{"formula": "CdAs4", "sg": "P21/c", "xc": "r2SCAN+rVV10", "magnetic moment per atom [μB/atom]": 0.00}
{"formula": "Sn₃Ge₄Si", "sg": "Pmn2₁", "xc": "r2SCAN+rVV10", "magnetic moment per atom [μB/atom]": 0.00}
{"formula": "VCrCa₂O₆", "sg": "P2₁/c", "xc": "r2SCANh", "magnetic moment per atom [μB/atom]": 0.00}
{"formula": "SbOF", "sg": "P2₁/c", "xc": "r2SCAN+D4", "magnetic moment per atom [μB/atom]": 0.00}
{"formula": "RuMgScSb", "sg": "F-43m", "xc": "r2SCAN meta-GGA", "magnetic moment per atom [μB/atom]": 0.00}
{"formula": "InIr₆HfB", "sg": "P4/mmm", "xc": "r2SCAN meta-GGA", "magnetic moment per atom [μB/atom]": 0.00}
{"formula": "Co2FeAu3O6", "sg": "C2/m", "xc": "r2SCAN+U", "magnetic moment per atom [μB/atom]": 0.00}
{"formula": "Be₅SeS₄", "sg": "I-4m2", "xc": "r2SCAN meta-GGA", "magnetic moment per atom [μB/atom]": 0.00}